Crystal & Symmetry & Case & Theory & Remark & Surface energy [J/m2] \\
\hline
Ta2FeOsAl2 & P21/m & (010) surface & r2SCAN & - & 2.48 \\
ordered Mg$_{1.5}$Cd$_{0.5}$RhCuSb$_{2}$ & Pm, #6 & (001) slab & r²SCAN+rVV10 & - & 1.18 \\
Pr$_{2}$RuI$_{2}$ & P$\bar{3}$m1 & (11$\bar{2}$3) face & r²SCAN+rVV10 & perhaps lowered by a distortion & 0.30 \\
SnZnMgO$_{4}$ & I-42d, #122 & (100) slab & r2SCAN & - & 1.36 \\
AlOs$_{2}$Re$_{2}$W$_{2}$V$_{3}$ & I4/mmm, #139 & (103) slab & r2SCAN & - & 3.52 \\
TiCuGe & Pnma & (013) surface & r2SCAN & - & 1.74 \\
Au$_{2}$Mo$_{2}$CO$_{2}$ & R-3m, #166 & (0001) slab & r2SCAN & - & 0.04 \\
N$_{3}$SO$_{2}$F (sulfuryl azide fluoride) & Cc, #9 & (10-1) slab & r²SCAN+rVV10 & may be polar & 0.26 \\
Ni$_{9}$BC$_{4}$N & P3m1, #156 & (0001) slab & r2SCAN & - & 0.06 \\
KXe$_{34}$Cl & P-6m2, #187 & (10-12) slab & r²SCAN+rVV10 & - & 0.09 \\
Gd$_{5}$Sr$_{2}$As$_{3}$Te$_{4}$ & I4/mmm, #139 & (001) slab & r2SCAN & - & 0.29 \\
Sc$_{14}$K$_{4}$S$_{21}$ & C2/m, #12 & (13-5) slab & r2SCAN & - & 0.49 \\
TiNi4As2 & P42/mnm & (110) surface & r2SCAN & - & 1.49 \\
FeMn$_{4}$Ge$_{3}$ & P-31m, #162 & (11-22) slab & r2SCAN & - & 1.31 \\
Mn6AlSi & P4/mmm & (001) surface & r2SCAN & - & 2.06 \\
ordered Cs$_{0.5}$Rb$_{0.5}$CO$_{2}$ & P2$_{1}$/c, #14 & (100) slab & r²SCAN+rVV10 & - & 0.32 \\
Ga$_{2}$Zn$_{4}$Ir$_{5}$Nb$_{5}$Mg$_{2}$Li$_{2}$ & Imm2, #44 & (051) slab & r2SCAN & may be polar & 1.97 \\
AgAc$_{2}$LiO$_{4}$ & P4/mmm, #123 & (110) slab & r2SCAN & may be polar & 1.47 \\
GaBe$_{2}$CuTe$_{4}$ & I-4, #82 & (103) slab & r2SCAN & - & 0.50 \\
Ag4PbMg13In2Te20 & I-4 & (101) surface & r²SCAN+rVV10 & may be polar & 0.52 \\
LaCaSi$_{2}$ & Pmmn, #59 & (001) slab, alternative slab cut & r2SCAN & - & 0.70 \\
PbTaHf$_{2}$B$_{4}$ & Immm, #71 & (001) slab & r2SCAN & - & 0.39 \\
Mg9Ge2S8 & R3m & (0001) surface & r2SCAN & may be polar & 0.94 \\
CsGaTe2 & C2/c & (110) surface & r²SCAN+rVV10 & - & 0.18 \\